Calculated properties

crystal; symmetry; functional; band gap pressure coefficient [meV/GPa]; calculated bandgap volume deformation potential αV [eV]; calculated derivative of the smallest direct gap with respect to ln V [eV]; B [GPa]
K2AgTaS4; Fddd; r2SCAN+rVV10; -20.0; 0.42; 0.42; 21.0